DFT results

hydroxylated (110) face of rutile SnO$_{2}$ with 4.7 terminal OH and 4.7 bridging OH per nm², reaction O-H* + SnMe(NMe2)3 → O-SnMe(NMe2)2* + HNMe2 (first ligand exchange), A = 1.29 nm² per surface cell; HSE06-D3(BJ)//r2SCAN+rVV10 (remark: not checked against measurements; sensitive to the slab's thickness); E$_{ads}$ before reaction (negative = bound): -1.13 eV; ΔE$_{rxn}$ from the separated reactants to the separated products: -1.25 eV; energy of the separated products relative to the separated reactants, at the best site found: -1.29 eV; reaction energy ΔE, separated reactants → adsorbed products (before desorption): -1.80 eV; E$_{des}$ (product): 0.54 eV
Na-doped KTaO$_{3}$ perovskite (1 Na replacing K per 8 f.u.), stress-free, space group Pm-3m, pseudocubic axes a ≤ b ≤ c; DFT-LDA (remark: the same calculation in PBEsol on the r2SCAN+rVV10 structure missed its lab check); ion-clamped dielectric constant in the a direction: 5.44; high-frequency dielectric constant along b: 5.44; ε^∞_cc: 5.44
bixbyite Y$_{2}$O$_{3}$, Si$_{Y}$–O$_{i}$ pair, q = -1, point group C1; HSE06 at r2SCAN's lattice; ⟨d(Si–O)⟩ over 4 O neighbors of the defect Si: 1.645 Å; shortest O–Si bond length at the defect: 1.625 Å
amorphous In-Zn oxide (In:Zn = 1:3), O atom (bonded to 1 In and 3 Zn; 3.10 Å from the defect) at an O vacancy (charge 0; the missing O was bonded to 1 In and 3 Zn; nearest metals In at 1.7 Å, Zn at 1.8 Å, Zn at 2.1 Å, Zn at 2.5 Å and In at 3.3 Å); LAK on r2SCAN geometries (remark: such values missed their lab check; a learned potential made the glass; it may ionize in a larger cell); ¹⁷O QCC (C_Q): -1.68 MHz
Sb_5 on clean MgO(100), lowest-energy structure found, unreacted with the surface; DFT (PBEsol) (remark: the same calculation in r2SCAN+rVV10 missed its lab check); average adatom–adatom binding energy per atom of the cluster, isolated-adatom reference (positive = attractive): 1.79 eV; adatom detachment energy (one atom, final state an isolated adatom): 1.12 eV; binding energy per atom relative to free atoms (positive = bound): 2.56 eV; binding energy relative to separate adsorbed clusters of 3 and 2 atoms (positive if bound): 1.65 eV
ceria (CeO2) in Fm-3m, Be on Ce's site, with the pure elements as reservoirs; rev-vdW-DF2 with HSE06 band edges (remark: not checked against measurements); formation energy ΔE$_{f}$ with the Fermi level at the center of the bandgap: 8.11 eV; lowest-formation-energy charge state at midgap: -2 e
amorphous InGaZnO4 of low density (5.53 g/cm³), O vacancy holding one H (charge 0; as H on metal; the missing O was bonded to 1 In, 1 Ga and 1 Zn; nearest metals Ga at 1.7 Å, Zn at 2.2 Å, In at 2.3 Å, Ga at 2.8 Å and Ga at 3.3 Å); HSE06 on r2SCAN geometries (remark: not checked against measurements; a learned potential made the glass; it may ionize in a larger cell; this form is never the stable one in HSE06); standard deviation of the full EPR spectrum due to In, Ga and H hyperfine splittings: 787.2 mT; square root of the second central moment of the full EPR spectrum due to In, Ga and H hyperfine interactions without the nucleus contributing most: 34.1 mT; spin-density participation ratio normalised to a cell of about 170 atoms: 0.028
F/Si(111) (1 ML, one F on each top Si), Zr atom (in Cl3Zr; bonded to 3 Cl, and to 2 F of the surface) of reacted ZrCl4 (split into Cl3FZr (with F from the slab, on F) and Cl (on Si)), adsorbate coverage of 0.87 per nm²; r2SCAN+rVV10 (remark: an idealized termination; other products may be lower); minimum Zr–Cl bond length: 2.32 Å; longest Zr-Cl bond distance: 2.33 Å; length of the shortest bond from zirconium to surface fluorine: 1.95 Å; maximum Zr–F bond distance to the substrate: 2.54 Å; vertical distance above the highest heavy atom of the adsorbate-free surface: 1.9 Å